First-principles data

Task: estimate the r2SCAN+U result for Mn12O7F17 in P1.
Answer: formation energy from the elements -2.57 eV/atom

Q: What does r²SCAN give for TiNi4Zn in F-43m?
A: The formation energy from the elements is -0.29 eV/atom.